[LDA] Zn2NbMg(110) surface [P4/mmm], film thickness 6.2 Å (remark: doubtful): electronic DOS in a window of about ±0.2 eV centered on the Fermi energy = 0.712 states/eV per atom
[PBEsol] Bi2Ag2Ba(100) surface [P4/nmm], film thickness 7.4 Å: electronic DOS in a window of about ±0.2 eV centered on the Fermi energy = 0.497 states/eV per atom
[OFR2] NiCo3 [R-3m]: electronic DOS in a window of about ±0.2 eV centered on the Fermi energy = 1.039 states/eV per atom, average v_F = 3.138 10⁵ m/s, degree of spin polarisation around E_F = -71.68 %, maximum spin magnetic moment on a single atom = 1.720 μ_B
[PBEsol] Ga3Mn2Ti, slab model of the (100) surface, film thickness ca. 8 Å, Miller indices {110} in the underlying tetragonal lattice, Zn substitution at the outermost Ga positions (remark: doubtful): electronic DOS in a window of about ±0.2 eV centered on the Fermi energy = 0.849 states/eV per atom, degree of spin polarisation around E_F = -16.70 %, maximum spin magnetic moment on a single atom = 3.307 μ_B
[HSE06] AuCo2Sc4, slab model of the (0001) surface, with a thickness of about 14 Å, orientation given in the ordered crystal's own axes: electronic DOS in a window of about ±0.2 eV centered on the Fermi energy = 0.449 states/eV per atom
[PBEsol] VPd2Ag [P4/mmm], (110) surface, 3.9 Å film: electronic DOS in a window of about ±0.2 eV centered on the Fermi energy = 1.012 states/eV per atom, degree of spin polarisation around E_F = -6.64 %, maximum spin magnetic moment on a single atom = 1.172 μ_B
[HSE06] CuAg2Co [R3m]: electronic DOS in a window of about ±0.2 eV centered on the Fermi energy = 0.283 states/eV per atom, degree of spin polarisation around E_F = -16.00 %, maximum spin magnetic moment on a single atom = 1.963 μ_B
[PBEsol] Zr2AlSi2 [C2/c], (010) surface, 10.4 Å film: electronic DOS in a window of about ±0.2 eV centered on the Fermi energy = 0.466 states/eV per atom